Relaxed structures from a DFT study of these cases:
- a 2-atom Au cluster on monolayer 1T-SnS2
- a single Au adatom on monolayer 1T-SnS2
- a 3-atom Au cluster on monolayer 1T-SnS2
- a 4-atom Au cluster on monolayer 1T-SnS2
- a 5-atom Au cluster on monolayer 1T-SnS2
- a 6-atom Au cluster on monolayer 1T-SnS2

They can include metastable forms and reference structures, such as a clean host or a free molecule. Learned potentials proposed many of the starting structures, and made any amorphous part.

A slab (Au3S32Sn16), relaxed in r2SCAN+rVV10:
51
Lattice="14.6212 0 0 7.3106 12.6623 0 0 0 21.4" pbc="T T F"
S 5.484 5.23 1.93
S 7.332 8.431 1.895
S 9.177 11.627 1.931
S 3.677 2.099 1.983
S 7.337 2.086 2.037
S 10.969 2.136 2.035
S 14.606 2.143 1.977
S 9.165 5.288 2.03
S 12.805 5.268 2.021
S 16.414 5.272 1.977
S 10.968 8.414 2.031
S 14.602 8.429 2.036
S 18.206 8.455 1.957
S 12.83 11.596 2.037
S 20.06 11.661 1.956
S 16.496 11.578 2.117
Sn 5.488 9.494 3.297
Sn 14.636 0.032 3.39
Sn 7.28 6.312 3.374
Sn 18.257 6.302 3.389
Sn 9.14 9.533 3.375
Sn 3.67 0.003 3.459
Sn 10.991 0.069 3.513
Sn 1.841 3.158 3.455
Sn 5.488 3.151 3.459
Sn 9.129 3.169 3.525
Sn 12.803 3.172 3.503
Sn 11.021 6.299 3.496
Sn 14.621 6.32 3.503
Sn 16.402 9.441 3.514
Sn 12.786 9.502 3.526
Sn 14.631 12.657 3.548
S 5.467 7.374 4.832
S 7.314 10.571 4.832
S 1.83 1.046 4.909
S 3.665 4.222 4.908
S 7.283 4.253 4.93
S 10.923 10.558 4.931
S 5.468 1.065 4.962
S 9.159 1.061 5.008
S 12.828 1.066 4.953
S 10.972 4.221 4.989
S 14.63 4.214 4.954
S 12.795 7.381 4.991
S 16.458 7.354 4.953
S 8.987 7.475 4.966
S 14.628 10.53 5.008
S 18.333 10.518 4.968
Au 7.474 8.346 6.578
Au 19.57 9.796 6.798
Au 6.325 8.999 8.801

A slab (Au3S32Sn16, net moment 1 μB), relaxed in r2SCAN+rVV10:
51
Lattice="14.6212 0 0 7.3106 12.6623 0 0 0 21.4" pbc="T T F"
S 20.06 11.627 1.831
S 14.616 2.168 1.942
S 7.352 8.399 1.944
S 18.224 8.454 1.873
S 9.247 11.589 1.897
S 3.699 2.109 1.994
S 10.928 2.18 2.03
S 5.553 5.206 1.972
S 16.417 5.269 1.973
S 14.552 8.422 2.004
S 16.395 11.633 2.004
S 7.354 2.085 2.124
S 9.152 5.284 2.129
S 12.75 5.295 2.085
S 10.961 8.404 2.083
S 12.827 11.6 2.058
Sn 0.025 0.021 3.281
Sn 10.999 0.024 3.341
Sn 5.506 9.484 3.261
Sn 1.851 3.158 3.447
Sn 3.65 6.317 3.363
Sn 9.142 9.541 3.43
Sn 16.406 9.46 3.379
Sn 3.665 0.005 3.461
Sn 5.487 3.158 3.515
Sn 12.798 3.169 3.503
Sn 7.276 6.316 3.495
Sn 14.614 6.324 3.505
Sn 12.78 9.501 3.54
Sn 9.139 3.188 3.612
Sn 10.96 6.338 3.628
Sn 14.621 12.638 3.574
S 18.328 10.514 4.817
S 7.312 10.652 4.805
S 12.801 1.027 4.855
S 1.823 1.053 4.873
S 3.644 4.224 4.915
S 14.642 4.204 4.944
S 5.415 7.378 4.871
S 16.449 7.397 4.891
S 5.47 1.049 4.989
S 9.241 0.959 5.048
S 7.283 4.236 5.024
S 12.811 7.398 5.025
S 8.988 7.497 5.045
S 14.662 10.507 4.981
S 10.943 10.57 4.957
S 10.992 4.208 5.054
Au 7.091 8.649 6.599
Au 17.61 11.924 6.746
Au 19.601 10.146 7.015

A slab (Au3S32Sn16), relaxed in PBEsol:
51
Lattice="14.5828 0 0 7.2914 12.629 0 0 0 21.3437" pbc="T T F"
S 20.007 11.586 1.78
S 14.576 2.174 1.912
S 7.349 8.357 1.899
S 18.178 8.427 1.865
S 9.237 11.567 1.856
S 3.705 2.109 1.989
S 10.892 2.199 2.006
S 5.541 5.189 1.979
S 16.381 5.26 1.961
S 14.498 8.389 1.976
S 12.798 11.571 2.046
S 16.333 11.611 1.982
S 7.352 2.074 2.15
S 9.136 5.284 2.128
S 12.711 5.287 2.07
S 10.938 8.37 2.064
Sn 0.031 0.026 3.243
Sn 5.511 9.45 3.21
Sn 10.968 0.027 3.276
Sn 1.849 3.151 3.439
Sn 3.639 6.297 3.382
Sn 16.334 9.421 3.351
Sn 9.124 9.521 3.388
Sn 3.654 0.007 3.453
Sn 5.474 3.149 3.537
Sn 12.768 3.161 3.489
Sn 7.257 6.302 3.495
Sn 14.576 6.299 3.496
Sn 12.739 9.474 3.535
Sn 9.123 3.212 3.617
Sn 10.949 6.322 3.639
Sn 14.569 12.591 3.591
S 12.752 1.004 4.83
S 18.27 10.465 4.786
S 7.287 10.618 4.778
S 1.805 1.045 4.865
S 3.629 4.213 4.935
S 14.6 4.186 4.945
S 5.416 7.389 4.879
S 16.395 7.374 4.893
S 10.902 10.541 4.949
S 5.442 1.039 5.01
S 7.265 4.236 5.046
S 12.794 7.38 5.036
S 14.622 10.463 4.989
S 9.233 0.946 5.059
S 10.978 4.191 5.069
S 8.933 7.511 5.058
Au 7.151 8.624 6.495
Au 17.669 12.021 6.562
Au 19.62 10.144 6.814

A slab (Au3S32Sn16, net moment 0.3 μB), relaxed in rev-vdW-DF2:
51
Lattice="14.7316 0 0 7.3658 12.7579 0 0 0 21.5616" pbc="T T F"
S 20.216 11.717 1.806
S 14.729 2.194 1.944
S 7.42 8.449 1.929
S 18.356 8.506 1.867
S 9.321 11.683 1.898
S 3.736 2.128 2.017
S 11.009 2.214 2.031
S 5.596 5.242 1.996
S 16.544 5.31 1.987
S 14.65 8.479 2.005
S 16.502 11.73 1.997
S 9.226 5.329 2.149
S 12.846 5.339 2.096
S 11.048 8.459 2.092
S 12.919 11.689 2.073
S 7.413 2.1 2.16
Sn 5.554 9.55 3.236
Sn 0.027 0.029 3.295
Sn 11.08 0.028 3.322
Sn 3.674 6.363 3.405
Sn 16.513 9.526 3.382
Sn 9.216 9.613 3.436
Sn 3.691 0.006 3.498
Sn 1.866 3.183 3.481
Sn 12.9 3.193 3.527
Sn 7.331 6.364 3.525
Sn 14.727 6.367 3.536
Sn 5.528 3.182 3.567
Sn 12.871 9.571 3.574
Sn 14.722 12.725 3.612
Sn 9.212 3.231 3.652
Sn 11.059 6.381 3.67
S 18.463 10.583 4.827
S 7.357 10.72 4.831
S 12.89 1.024 4.882
S 1.828 1.057 4.922
S 5.466 7.456 4.915
S 16.57 7.458 4.938
S 14.75 4.233 4.995
S 3.669 4.259 4.979
S 11.015 10.646 5.004
S 14.774 10.578 5.028
S 9.327 0.951 5.097
S 5.508 1.051 5.053
S 11.091 4.233 5.114
S 7.338 4.277 5.088
S 12.919 7.452 5.083
S 9.037 7.569 5.101
Au 7.205 8.718 6.59
Au 17.775 12.072 6.704
Au 19.81 10.261 6.984

A slab (Au3S32Sn16), relaxed in PBEsol:
51
Lattice="14.5828 0 0 7.2914 12.629 0 0 0 21.3437" pbc="T T F"
S 5.468 5.216 1.916
S 7.313 8.408 1.874
S 18.153 8.431 1.94
S 9.153 11.598 1.916
S 20.005 11.636 1.939
S 3.667 2.093 1.964
S 7.318 2.08 2.017
S 10.941 2.131 2.015
S 14.568 2.136 1.96
S 9.142 5.274 2.014
S 12.767 5.257 2.002
S 16.372 5.258 1.96
S 10.94 8.39 2.015
S 14.564 8.405 2.016
S 12.796 11.566 2.017
S 16.46 11.543 2.104
Sn 5.47 9.471 3.278
Sn 3.661 0.003 3.449
Sn 14.598 0.032 3.387
Sn 1.836 3.149 3.445
Sn 5.474 3.142 3.449
Sn 7.261 6.294 3.365
Sn 18.208 6.285 3.387
Sn 9.117 9.508 3.366
Sn 10.964 0.075 3.505
Sn 9.105 3.162 3.513
Sn 12.771 3.164 3.489
Sn 10.993 6.282 3.494
Sn 14.582 6.301 3.49
Sn 16.355 9.411 3.507
Sn 12.752 9.477 3.514
Sn 14.593 12.623 3.535
S 5.461 7.366 4.839
S 7.289 10.53 4.839
S 1.828 1.045 4.91
S 3.655 4.208 4.909
S 7.263 4.24 4.928
S 10.896 10.532 4.929
S 5.455 1.062 4.958
S 9.134 1.06 5.004
S 12.796 1.07 4.953
S 10.946 4.204 4.988
S 14.592 4.203 4.951
S 16.409 7.329 4.954
S 12.767 7.363 4.989
S 8.958 7.458 4.969
S 14.587 10.503 5.005
S 18.283 10.492 4.965
Au 7.399 8.356 6.494
Au 19.537 9.763 6.75
Au 6.319 8.975 8.768

A slab (Au3S32Sn16), relaxed in rev-vdW-DF2:
51
Lattice="14.7316 0 0 7.3658 12.7579 0 0 0 21.5616" pbc="T T F"
S 5.526 5.268 1.94
S 7.386 8.495 1.898
S 9.249 11.715 1.941
S 3.706 2.114 1.994
S 7.392 2.102 2.046
S 11.052 2.155 2.039
S 14.719 2.158 1.986
S 9.231 5.328 2.037
S 12.905 5.306 2.023
S 16.54 5.31 1.985
S 11.05 8.48 2.038
S 14.709 8.49 2.04
S 18.341 8.516 1.96
S 12.926 11.684 2.046
S 20.211 11.752 1.959
S 16.622 11.665 2.124
Sn 5.528 9.566 3.313
Sn 14.747 0.031 3.419
Sn 7.333 6.36 3.401
Sn 18.395 6.35 3.419
Sn 9.207 9.606 3.403
Sn 3.698 0.003 3.489
Sn 11.075 0.076 3.533
Sn 1.856 3.181 3.485
Sn 5.53 3.175 3.489
Sn 12.902 3.194 3.527
Sn 11.111 6.343 3.513
Sn 14.733 6.367 3.528
Sn 16.52 9.508 3.534
Sn 9.198 3.194 3.554
Sn 12.881 9.574 3.555
Sn 14.742 12.752 3.576
S 5.512 7.436 4.881
S 7.365 10.645 4.881
S 1.845 1.055 4.959
S 5.51 1.073 5.01
S 12.922 1.077 4.998
S 14.739 4.247 4.999
S 3.693 4.253 4.958
S 7.338 4.286 4.979
S 11.057 4.252 5.033
S 12.893 7.435 5.034
S 16.578 7.409 4.999
S 9.047 7.536 5.014
S 11.005 10.637 4.979
S 18.474 10.596 5.003
S 9.231 1.068 5.053
S 14.741 10.608 5.053
Au 7.509 8.42 6.609
Au 19.698 9.885 6.854
Au 6.367 9.075 8.867

A slab (Au4S32Sn16), relaxed in r2SCAN+rVV10:
52
Lattice="14.6212 0 0 7.3106 12.6623 0 0 0 21.4" pbc="T T F"
S 10.985 2.099 1.946
S 14.598 2.097 1.943
S 20.104 11.629 1.946
S 3.677 2.126 1.957
S 7.292 2.125 1.961
S 5.485 5.277 1.953
S 9.114 5.285 1.953
S 12.8 5.314 2.043
S 16.474 5.287 1.957
S 7.306 8.415 1.953
S 18.28 8.418 1.961
S 9.175 11.594 2.043
S 16.419 11.589 2.049
S 10.943 8.428 2.109
S 14.654 8.42 2.115
S 12.792 11.646 2.115
Sn 10.967 0 3.431
Sn 14.618 0.002 3.428
Sn 5.481 3.194 3.445
Sn 9.143 3.162 3.397
Sn 12.793 3.162 3.427
Sn 16.443 3.162 3.398
Sn 3.679 6.315 3.444
Sn 7.285 6.316 3.441
Sn 20.103 9.502 3.397
Sn 3.665 0.088 3.465
Sn 7.297 0.085 3.469
Sn 10.884 6.297 3.455
Sn 14.702 6.295 3.464
Sn 9.068 9.443 3.454
Sn 16.516 9.442 3.47
Sn 12.793 9.496 3.726
S 1.809 1.111 4.889
S 9.154 1.116 4.89
S 12.79 1.053 4.893
S 3.665 4.227 4.897
S 7.304 4.224 4.893
S 10.922 4.179 4.883
S 14.66 4.177 4.889
S 5.482 7.379 4.893
S 7.252 10.535 4.883
S 18.337 10.534 4.89
S 5.475 1.105 4.961
S 9.091 7.359 4.95
S 16.488 7.354 4.96
S 12.788 6.898 5.085
S 10.54 10.792 5.086
S 15.07 10.811 5.113
Au 12.791 7.899 7.109
Au 11.411 10.293 7.108
Au 14.156 10.281 7.105
Au 12.775 9.485 9.242

A slab (Au4S32Sn16), relaxed in r2SCAN+rVV10:
52
Lattice="14.6212 0 0 7.3106 12.6623 0 0 0 21.4" pbc="T T F"
S 12.81 5.141 1.761
S 10.796 8.539 1.821
S 14.744 8.492 1.759
S 9.009 5.282 1.928
S 12.726 11.716 1.918
S 10.993 2.05 1.968
S 7.279 2.133 2.011
S 16.522 5.231 1.999
S 16.517 11.611 1.965
S 3.648 2.131 2.107
S 14.657 2.091 2.103
S 5.468 5.276 2.114
S 7.289 8.434 2.143
S 18.314 8.422 2.101
S 9.13 11.629 2.137
S 20.146 11.581 2.119
Sn 10.948 6.313 3.122
Sn 14.619 6.332 3.124
Sn 12.8 9.522 3.118
Sn 7.332 0.002 3.423
Sn 9.148 3.147 3.43
Sn 12.771 3.144 3.424
Sn 16.457 9.524 3.422
Sn 18.287 12.655 3.506
Sn 3.661 0.035 3.563
Sn 14.621 0.004 3.62
Sn 1.852 3.159 3.607
Sn 5.49 3.162 3.571
Sn 3.674 6.314 3.608
Sn 7.288 6.31 3.579
Sn 9.134 9.499 3.55
Sn 20.1 9.494 3.623
S 12.795 7.386 4.485
S 10.961 4.258 4.828
S 14.585 10.536 4.825
S 9.139 1.052 4.927
S 14.509 4.353 4.931
S 16.279 7.415 4.929
S 11.064 10.488 4.948
S 5.52 1.033 4.984
S 12.765 1.092 4.998
S 7.345 4.194 4.99
S 9.254 7.338 4.959
S 18.228 10.556 4.997
S 1.85 1.046 5.079
S 3.684 4.202 5.08
S 5.502 7.374 5.086
S 7.34 10.536 5.074
Au 13.151 5.522 6.59
Au 14.583 8.03 6.584
Au 10.943 6.88 6.784
Au 12.308 9.276 6.765

A slab (Au4S32Sn16), relaxed in r2SCAN+rVV10:
52
Lattice="14.6212 0 0 7.3106 12.6623 0 0 0 21.4" pbc="T T F"
S 3.668 2.125 1.985
S 7.31 2.115 2.003
S 10.954 2.124 1.984
S 14.622 2.107 1.992
S 5.486 5.282 2.012
S 9.136 5.283 2.013
S 12.787 5.271 2.001
S 16.457 5.268 1.999
S 7.311 8.444 2.017
S 10.992 8.424 1.984
S 18.25 8.425 1.983
S 14.621 8.458 1.996
S 9.123 11.594 1.998
S 12.793 11.61 2.007
S 16.451 11.611 2.007
S 20.12 11.593 1.996
Sn 12.767 3.157 3.449
Sn 14.622 6.368 3.448
Sn 9.193 9.471 3.433
Sn 20.048 9.471 3.431
Sn 3.65 0.003 3.462
Sn 7.311 0.009 3.478
Sn 10.972 0.003 3.462
Sn 14.621 0.033 3.459
Sn 1.854 3.156 3.451
Sn 5.486 3.167 3.474
Sn 9.135 3.166 3.473
Sn 3.651 6.32 3.478
Sn 7.31 6.332 3.486
Sn 10.97 6.32 3.479
Sn 12.796 9.504 3.479
Sn 16.446 9.505 3.478
S 1.852 1.059 4.942
S 5.487 1.06 4.936
S 9.135 1.059 4.936
S 12.768 1.061 4.942
S 3.654 4.217 4.943
S 7.311 4.221 4.944
S 10.966 4.215 4.943
S 14.619 4.209 4.931
S 5.472 7.396 4.938
S 9.147 7.395 4.938
S 12.791 7.395 4.936
S 16.452 7.396 4.937
S 7.311 10.539 4.894
S 10.965 10.54 4.936
S 18.276 10.539 4.936
S 14.621 10.554 4.942
Au 14.62 2.808 6.829
Au 7.312 11.008 7.093
Au 14.628 0.755 8.291
Au 7.319 11.171 9.648

A slab (Au4S32Sn16), relaxed in r2SCAN+rVV10:
52
Lattice="14.6212 0 0 7.3106 12.6623 0 0 0 21.4" pbc="T T F"
S 3.603 2.125 1.914
S 7.382 2.186 1.939
S 5.528 5.3 1.925
S 12.758 11.529 1.875
S 14.595 2.144 2.04
S 16.385 5.262 1.974
S 10.944 8.411 2.025
S 14.619 8.418 1.993
S 7.311 8.482 1.997
S 18.288 8.471 2
S 9.141 11.583 1.987
S 16.511 11.588 1.979
S 20.142 11.608 2.042
S 10.972 2.098 2.075
S 9.117 5.262 2.085
S 12.761 5.253 2.067
Sn 5.465 3.17 3.28
Sn 10.97 12.631 3.347
Sn 14.612 12.615 3.295
Sn 16.421 3.185 3.44
Sn 18.263 6.346 3.415
Sn 12.79 9.482 3.441
Sn 9.17 3.156 3.507
Sn 10.96 6.336 3.542
Sn 14.611 6.329 3.49
Sn 7.284 6.418 3.452
Sn 5.49 9.501 3.508
Sn 9.148 9.507 3.497
Sn 16.436 9.476 3.474
Sn 18.338 12.618 3.494
Sn 0.017 0.003 3.555
Sn 12.801 3.165 3.557
S 5.498 1.014 4.774
S 3.676 4.206 4.891
S 7.238 4.258 4.927
S 5.475 7.402 4.947
S 16.438 7.393 4.939
S 14.612 10.547 4.891
S 10.988 10.573 4.912
S 9.133 1.036 4.969
S 1.941 1.122 5.009
S 12.759 1.058 5.017
S 10.946 4.208 5.012
S 14.639 4.231 4.982
S 9.108 7.404 4.971
S 12.803 7.41 4.966
S 7.317 10.506 4.989
S 18.265 10.534 4.96
Au 3.763 2.072 6.512
Au 7.703 1.127 6.821
Au 6.212 3.429 6.842
Au 5.616 1.453 8.43

A slab (Au4S32Sn16), relaxed in PBEsol:
52
Lattice="14.5828 0 0 7.2914 12.629 0 0 0 21.3437" pbc="T T F"
S 12.79 5.04 1.711
S 14.73 8.505 1.685
S 10.763 8.552 1.704
S 8.959 5.173 1.886
S 16.501 5.173 1.914
S 12.73 11.713 1.927
S 18.283 8.446 2.038
S 16.447 11.614 2.045
S 3.658 2.109 2.081
S 7.264 2.097 2.067
S 10.943 2.089 2.087
S 14.606 2.084 2.124
S 5.451 5.242 2.061
S 7.283 8.431 2.077
S 9.107 11.613 2.121
S 20.078 11.589 2.142
Sn 10.904 6.297 2.943
Sn 14.605 6.31 3.012
Sn 12.768 9.493 3.016
Sn 16.436 9.488 3.409
Sn 7.296 0.012 3.546
Sn 9.08 3.136 3.53
Sn 12.771 3.141 3.504
Sn 3.656 6.315 3.531
Sn 7.258 6.3 3.519
Sn 9.105 9.487 3.49
Sn 10.942 -0.001 3.604
Sn 3.651 0.052 3.58
Sn 1.873 3.143 3.577
Sn 5.468 3.158 3.569
Sn 5.471 9.477 3.604
Sn 0.003 0.001 3.651
S 12.733 7.348 4.356
S 10.929 4.34 4.88
S 14.54 4.377 4.913
S 9.227 7.295 4.87
S 16.226 7.378 4.872
S 11.052 10.4 4.912
S 14.512 10.359 4.878
S 3.668 4.208 5.047
S 7.288 4.215 5.016
S 5.481 7.354 5.042
S 18.181 10.497 5.031
S 1.841 1.059 5.102
S 5.476 1.072 5.052
S 9.109 1.068 5.051
S 12.752 1.099 5.076
S 7.335 10.492 5.071
Au 14.296 8.261 6.25
Au 10.888 6.282 6.488
Au 13.434 5.684 6.593
Au 11.624 8.787 6.593

A slab (Au4S32Sn16), relaxed in rev-vdW-DF2:
52
Lattice="14.7316 0 0 7.3658 12.7579 0 0 0 21.5616" pbc="T T F"
S 12.904 5.17 1.747
S 14.864 8.567 1.748
S 10.869 8.61 1.807
S 9.072 5.304 1.932
S 12.833 11.818 1.933
S 7.34 2.141 2.045
S 11.071 2.067 1.996
S 16.657 5.267 1.99
S 16.636 11.705 1.997
S 3.686 2.146 2.113
S 14.766 2.102 2.107
S 5.509 5.304 2.113
S 7.341 8.499 2.143
S 18.452 8.488 2.108
S 9.201 11.72 2.144
S 20.294 11.673 2.135
Sn 11.028 6.362 3.115
Sn 14.728 6.381 3.111
Sn 12.895 9.595 3.116
Sn 12.872 3.167 3.449
Sn 7.387 0.001 3.489
Sn 9.217 3.171 3.488
Sn 16.583 9.596 3.451
Sn 3.691 0.043 3.594
Sn 1.874 3.179 3.623
Sn 5.536 3.183 3.608
Sn 3.708 6.357 3.625
Sn 7.332 6.351 3.594
Sn 9.195 9.576 3.562
Sn 18.426 12.751 3.556
Sn 14.731 0.005 3.653
Sn 20.251 9.567 3.653
S 12.89 7.442 4.512
S 11.067 4.312 4.888
S 14.688 10.585 4.888
S 5.557 1.05 5.05
S 9.211 1.061 5.006
S 7.394 4.232 5.05
S 14.618 4.398 4.957
S 9.315 7.39 4.981
S 16.39 7.467 4.959
S 11.147 10.563 4.981
S 1.862 1.058 5.128
S 12.867 1.108 5.053
S 3.714 4.234 5.124
S 5.539 7.428 5.129
S 7.398 10.613 5.12
S 18.364 10.629 5.054
Au 13.21 5.577 6.581
Au 14.659 8.091 6.581
Au 10.964 6.949 6.803
Au 12.335 9.335 6.8

A slab (Au4S32Sn16), relaxed in PBEsol:
52
Lattice="14.5828 0 0 7.2914 12.629 0 0 0 21.3437" pbc="T T F"
S 3.66 2.121 1.957
S 7.291 2.108 1.98
S 10.922 2.12 1.958
S 14.582 2.077 1.97
S 5.471 5.266 1.98
S 9.111 5.267 1.98
S 12.768 5.26 1.97
S 16.398 5.259 1.97
S 7.292 8.429 2.012
S 10.966 8.406 1.963
S 18.2 8.406 1.962
S 14.582 8.451 1.97
S 9.083 11.559 2.011
S 12.75 11.587 2.001
S 16.416 11.587 2
S 20.082 11.559 2.01
Sn 1.851 3.147 3.412
Sn 12.731 3.147 3.412
Sn 14.583 6.364 3.424
Sn 9.177 9.441 3.435
Sn 19.989 9.441 3.435
Sn 3.638 0.004 3.477
Sn 7.292 0.014 3.471
Sn 10.945 0.003 3.477
Sn 14.583 0.034 3.492
Sn 5.471 3.159 3.454
Sn 9.111 3.159 3.454
Sn 3.643 6.303 3.453
Sn 7.291 6.313 3.465
Sn 10.94 6.303 3.453
Sn 12.763 9.484 3.469
Sn 16.402 9.483 3.469
S 5.482 1.068 4.939
S 9.102 1.069 4.939
S 3.64 4.211 4.923
S 7.291 4.21 4.932
S 10.943 4.211 4.923
S 14.583 4.165 4.912
S 5.453 7.364 4.934
S 9.129 7.364 4.933
S 12.764 7.365 4.924
S 16.401 7.365 4.924
S 7.291 10.493 4.918
S 10.947 10.495 4.949
S 14.583 10.527 4.941
S 18.219 10.493 4.95
S 1.849 1.087 4.973
S 12.733 1.088 4.973
Au 14.583 2.561 6.642
Au 7.293 10.922 7.105
Au 14.585 0.656 8.305
Au 7.295 11.054 9.67

A slab (Au4S32Sn16), relaxed in rev-vdW-DF2:
52
Lattice="14.7316 0 0 7.3658 12.7579 0 0 0 21.5616" pbc="T T F"
S 3.702 2.141 1.986
S 7.366 2.131 2.011
S 11.03 2.141 1.987
S 14.731 2.121 1.995
S 5.527 5.32 2.018
S 9.204 5.32 2.018
S 12.884 5.307 2.002
S 16.578 5.308 2.003
S 7.366 8.512 2.03
S 11.082 8.489 1.988
S 14.731 8.527 2.003
S 18.382 8.488 1.988
S 9.187 11.679 2.01
S 12.889 11.698 2.018
S 16.574 11.698 2.018
S 20.277 11.678 2.011
Sn 3.678 0.004 3.493
Sn 7.366 0.012 3.508
Sn 11.054 0.004 3.493
Sn 14.732 0.038 3.49
Sn 1.872 3.179 3.463
Sn 5.529 3.19 3.501
Sn 9.203 3.19 3.501
Sn 12.859 3.179 3.464
Sn 3.677 6.367 3.501
Sn 7.366 6.378 3.511
Sn 11.054 6.367 3.5
Sn 14.731 6.42 3.471
Sn 9.27 9.539 3.456
Sn 20.193 9.539 3.456
Sn 12.894 9.578 3.508
Sn 16.57 9.578 3.508
S 7.366 10.614 4.936
S 1.867 1.077 4.994
S 5.53 1.07 4.986
S 9.202 1.071 4.986
S 12.864 1.077 4.994
S 3.679 4.248 4.984
S 11.052 4.249 4.984
S 14.732 4.229 4.967
S 7.365 4.252 4.992
S 5.512 7.449 4.982
S 9.22 7.449 4.982
S 12.884 7.451 4.982
S 16.579 7.451 4.982
S 11.05 10.617 4.985
S 14.732 10.636 4.99
S 18.413 10.617 4.984
Au 14.732 2.788 6.858
Au 7.37 11.062 7.156
Au 14.734 0.734 8.369
Au 7.374 11.223 9.739

A slab (Au5S32Sn16), relaxed in r2SCAN+rVV10:
53
Lattice="14.6212 0 0 7.3106 12.6623 0 0 0 21.4" pbc="T T F"
S 14.586 2.107 1.946
S 18.272 8.491 1.946
S 9.135 11.575 1.943
S 3.692 2.106 1.98
S 10.931 2.116 2.018
S 5.469 5.275 2.007
S 16.413 5.292 1.989
S 7.303 8.427 1.993
S 10.984 8.414 2.031
S 14.603 8.484 1.992
S 12.824 11.599 2.015
S 16.447 11.621 1.998
S 20.096 11.605 1.967
S 7.322 2.082 2.055
S 9.148 5.254 2.054
S 12.796 5.271 2.061
Sn 1.821 3.131 3.339
Sn 18.268 6.431 3.378
Sn 5.497 9.51 3.448
Sn 7.305 12.644 3.397
Sn 10.951 12.621 3.411
Sn 12.76 3.132 3.476
Sn 5.523 3.172 3.477
Sn 9.14 3.163 3.534
Sn 7.308 6.336 3.493
Sn 10.96 6.326 3.525
Sn 14.613 6.424 3.455
Sn 9.134 9.483 3.462
Sn 12.781 9.504 3.496
Sn 16.452 9.521 3.472
Sn 14.666 12.624 3.497
Sn 18.284 12.66 3.482
S 1.805 1.044 4.845
S 3.624 4.309 4.848
S 12.822 1.03 4.935
S 14.671 4.144 4.939
S 5.455 7.415 4.914
S 16.47 7.4 4.927
S 18.297 10.543 4.933
S 7.306 10.569 4.91
S 10.961 10.555 4.944
S 5.479 0.998 4.976
S 9.146 1.045 4.976
S 7.314 4.223 4.986
S 10.972 4.215 4.988
S 9.135 7.389 4.97
S 12.797 7.401 4.975
S 14.621 10.541 4.965
Au 3.067 3.419 6.871
Au 14.786 3.053 6.975
Au 4.296 1.049 7.051
Au 2.146 1.56 8.437
Au 14.284 1.877 9.2

A slab (Au5S32Sn16, net moment 0.9 μB), relaxed in r2SCAN+rVV10:
53
Lattice="14.6212 0 0 7.3106 12.6623 0 0 0 21.4" pbc="T T F"
S 7.301 8.345 1.849
S 11.049 8.409 1.923
S 20.085 11.638 1.864
S 9.215 11.688 1.897
S 10.921 2.131 1.958
S 14.677 2.149 1.981
S 9.145 5.247 1.98
S 12.813 5.296 1.998
S 14.613 8.421 2.032
S 18.279 8.371 2.029
S 12.815 11.625 2.034
S 16.423 11.637 2.019
S 3.615 2.111 2.136
S 7.273 2.112 2.071
S 5.434 5.289 2.11
S 16.435 5.264 2.065
Sn 9.173 9.469 3.239
Sn 5.514 9.508 3.277
Sn 7.314 12.659 3.299
Sn 10.948 0.032 3.396
Sn 12.776 3.178 3.429
Sn 7.358 6.316 3.443
Sn 7.312 0.006 3.532
Sn 9.129 3.164 3.493
Sn 10.968 6.321 3.451
Sn 14.605 6.334 3.527
Sn 18.207 6.304 3.546
Sn 12.799 9.505 3.489
Sn 16.402 9.485 3.513
Sn 10.99 12.629 3.519
Sn 5.477 3.166 3.596
Sn 16.419 3.191 3.575
S 7.375 10.492 4.689
S 12.8 1.037 4.853
S 10.955 4.234 4.932
S 9.155 7.413 4.864
S 5.55 7.474 4.919
S 10.921 10.505 4.896
S 1.731 0.98 5.008
S 5.472 1.022 5.024
S 9.158 1.06 4.955
S 14.579 4.229 4.986
S 7.343 4.263 4.99
S 16.437 7.345 5.025
S 12.764 7.389 4.95
S 14.572 10.575 5
S 18.44 10.639 4.955
S 3.626 4.241 5.055
Au 20.055 11.419 6.524
Au 7.863 12.575 6.882
Au 6.285 8.159 6.986
Au 7.163 10.48 8.278
Au 7.214 8.132 9.389

A slab (Au5S32Sn16), relaxed in r2SCAN+rVV10:
53
Lattice="14.6212 0 0 7.3106 12.6623 0 0 0 21.4" pbc="T T F"
S 14.632 8.407 1.936
S 12.769 11.634 1.937
S 3.647 2.125 2.005
S 7.296 2.113 2.024
S 10.959 2.133 2.012
S 14.61 2.103 2.018
S 5.485 5.278 2.02
S 9.134 5.304 2
S 12.772 5.258 1.991
S 16.458 5.262 2.005
S 7.333 8.425 2.001
S 10.943 8.429 1.97
S 18.271 8.428 2.025
S 9.112 11.597 1.992
S 16.475 11.622 1.987
S 20.12 11.59 2.013
Sn 11.007 0.024 3.435
Sn 14.6 6.308 3.434
Sn 12.782 9.49 3.371
Sn 16.429 9.483 3.402
Sn 10.935 12.655 3.434
Sn 14.6 12.652 3.401
Sn 0.004 0 3.49
Sn 5.465 3.194 3.489
Sn 9.133 3.24 3.467
Sn 12.796 3.169 3.489
Sn 16.442 3.162 3.487
Sn 3.67 6.302 3.49
Sn 7.317 6.335 3.507
Sn 10.975 6.34 3.479
Sn 5.545 9.455 3.468
Sn 9.151 9.5 3.481
S 14.597 10.538 4.837
S 9.168 1.078 4.936
S 14.611 4.226 4.95
S 12.807 7.411 4.915
S 10.995 10.551 4.917
S 18.311 10.567 4.936
S 1.828 1.043 4.951
S 5.443 1.038 4.965
S 12.796 1.057 4.953
S 3.652 4.219 4.975
S 7.304 4.224 4.972
S 10.975 4.243 4.953
S 5.482 7.379 4.973
S 9.156 7.396 4.951
S 16.413 7.361 4.966
S 7.335 10.549 4.955
Au 8.42 0.148 6.934
Au 17.13 10.384 6.934
Au 15.555 8.275 7.107
Au 13.116 12.502 7.106
Au 14.663 10.578 8.048
